low-density a-InGaZnO₄ (ρ = 5.53 g/cm³), O atom (bonded to 1 In and 2 Ga at 1.85 to 2.13 Å), defect-free, quenched sample 5 by r²SCAN (remark: such values missed their lab check; a learned potential made the glass) -> quadrupole coupling C_Q of ¹⁷O 3.50 MHz, field-gradient asymmetry η 0.36